DFT results

PBE0 predicts that ordered InSe0.75S0.25 (No. 160) (remark: doubtful: it includes the strain energy of another functional's geometry) has an excess enthalpy over a mechanical mixture of R3m InSe and R3m InS of 5.563 meV atom⁻¹.